Q: What does Meep, on r2SCAN+U give for CuV2O6 (P-1) (gap: own, wavelength: 193, period: 100, width: 30, height: 150)?
A: The polarization extinction ratio (PER) of the wire grid at 193 nm is 23.8 dB and the wire grid polarizer transmission (193 nm) is 28 %.

Q: What does Meep, on r2SCAN+rVV10 give for AcIr2In2 (I4/mmm, no. 139)?
A: The polarization extinction ratio (PER) of the wire grid at 193 nm is 22.2 dB and the wire grid polarizer transmission (193 nm) is 29 %.

Task: estimate the Meep, on r2SCAN result for Ni3Sn4 (C2/m).
Answer: polarization extinction ratio (PER) of the wire grid at 193 nm 13.9 dB and wire grid polarizer transmission (193 nm) 30 %

Task: estimate the Meep, on r2SCAN result for GdNiAl2 (Cmcm, no. 63).
Answer: polarization extinction ratio (PER) of the wire grid at 193 nm 17.3 dB and wire grid polarizer transmission (193 nm) 29 %

Q: What does Meep, on r2SCAN+rVV10 with the gap of HSE06 give for CsDyCdTe3 (Cmcm)?
A: The polarization extinction ratio (PER) of the wire grid at 193 nm is 23.0 dB and the wire grid polarizer transmission (193 nm) is 29 %.

Q: What does Meep, on r2SCAN give for UIr2Si2 (I4/mmm)?
A: The polarization extinction ratio (PER) of the wire grid at 193 nm is 28.6 dB and the wire grid polarizer transmission (193 nm) is 28 %.

Q: What does Meep, on r2SCAN+D4 with the gap of HSE06 give for Ge2As2Te5 (P-3m1, no. 164)?
A: The polarization extinction ratio (PER) of the wire grid at 193 nm is 9.2 dB and the wire grid polarizer transmission (193 nm) is 22 %.

Task: estimate the Meep, on r2SCAN+U with the gap of HSE06 result for KCu2H3P2O8F2 (C2/m, no. 12).
Answer: polarization extinction ratio (PER) of the wire grid at 193 nm 3.1 dB and wire grid polarizer transmission (193 nm) 73 %